Calculated properties

Calculations on rock-salt GeSe [Fm-3m] with rev-vdW-DF2 yield a ΘD (elastic) of 330.7 K.
With GFN1-xTB (tight binding), we obtain for GaP [P-6m2] a ΘD (elastic) of 286.8 K. In experiments on GaP (zincblende, F-43m), the Debye temperature is 460 K (0 K).
Calculations on LaNbO4 [P2/c] with r²SCAN yield a ΘD (elastic) of 431.1 K.
With PET-MAD-S 1.6 (machine-learned potential), we obtain for ZrAg [R-3m] a ΘD (elastic) of 151.3 K.
Calculations on ZnSiN2 [P3m1] with PBE+D3(BJ) yield a ΘD (elastic) of 669.2 K.
Calculations on In6P5As [C222] with SevenNet-0 (machine-learned potential) yield a ΘD (elastic) of 267.5 K.
With GGA-PBE, we obtain for GeSe2 [I-42d] a ΘD (elastic) of 164.0 K.
With GFN1-xTB (tight binding), we obtain for In2PAs [Cm] a ΘD (elastic) of 214.1 K.